N3 O1 U4 (space group Pm-3m) was studied in r2SCAN, where its magnitude of the spin polarization at the Fermi level equals 55 %.
Within r2SCAN, CaPt2O4 (space group P42/mmc) (remark: the magnetic order is undecided) is found to have a magnitude of the spin polarization at the Fermi level of 26 % and an energy change from FM to the most stable non-FM ordering of 2 meV per magnetic atom.
RbO2 (rubidium superoxide) (space group I4/mmm) was studied in r2SCAN, where its magnitude of the spin polarization at the Fermi level equals 100 %.